DFT results

RPBE predicts that LiCAF (LiCAF) has a formation energy of -3.46 eV/atom. DFT (LDA) predicts that defect chalcopyrite CdGa2S4 (I-4) has a formation energy of -0.71 eV/atom. SCAN gives jeppeite (potassium hexatitanate) (#12) a formation energy of -3.25 eV/atom. r2SCAN0 predicts that Ga₄Mn (#229) has a formation energy of 0.07 eV/atom.